compound, symmetry, system, functional, remark, theoretical band gap [eV]
GaFe, "Cmcm, no. 63", -, HSE12, not the ground state, 0.00
Hf4AuC2S, P-6m2, -, HSE03, -, 0.00
AgTiF6, "P-1, no. 2", +1.5% (001) biaxial strain, HSE06, -, 2.57
InAu4Sc, "Cmmm, no. 65", -, HSE06, -, 0.00
CoMo, "P4/mmm, no. 123", +2% (001) biaxial strain, BEEF-vdW, -, 0.00
PtPbO4, "Cmmm, no. 65", at the lattice parameters of SnPtO4, HSE06, doubtful, 0.52
Cd2HgMgS4, Pmm2, -, HSE06, -, 1.97
NaLa2TaS3O3, Pc, -, M06, -, 3.96
HfCuLaS4, "Imma, no. 74", -, GAM, -, 0.70
GaAgSrN, "P4/nmm, no. 129", at the lattice parameters of SrCuGaN, HISS+SOC, -, 0.00
PbTi2O5, C2, -, HSE06, -, 3.73
BiSbTe3, P2/m, at 1 GPa, HISS+SOC, "doubtful: the k-points may have missed a band edge, or a crossing of bands", 0.31
Sc3Ru2Cu, Cmmm, -, HSE06, -, 0.00
K2Li2Cd2Se3S, C2, on the lattice of Rb2Li2Cd2Se3S, HSE06, -, 2.44
Ga3ZnCa, "I-4m2, no. 119", -, BEEF-vdW, -, 0.00
BiSrCsBr6, "P312, no. 149", -, HSE06, -, 4.48